With EAM (force field), we obtain for the Pt-Cu-Al compound PtCu3Al8 [C222] (biaxially strained by -2% in the (100) plane) an elastic strain energy of 3.875 meV atom⁻¹ and an average in-plane stress (σ_xx + σ_yy)/2 (tensile > 0) of -1.897 GPa.